DFT results

PBEsol+DMFT run on Mn1 Pd4 Ti3 (#123), ε_biax = -1.6% in the (001) plane finished: largest persistent d-electron local moment in the paramagnet = 0.222 μ_B, largest instantaneous d-electron local moment = 1.878 μ_B, quasiparticle mass enhancement = 1.173